According to r2SCAN+rVV10, wurtzite AlN alloyed with Mg and Si at 8.33% and 8.33% of the cation sites, respectively (0 GPa, Al<sub>40</sub>Mg<sub>4</sub>Si<sub>4</sub>N<sub>48</sub> quasirandom supercell, single configuration) has an ECN(Al) of 3.9, an average length of bonds to Al of 1.885 Å, an ECN(Mg) of 4.0, an average length of bonds to Mg of 2.024 Å, an ECN(Si) of 3.9 and an average length of bonds to Si of 1.780 Å.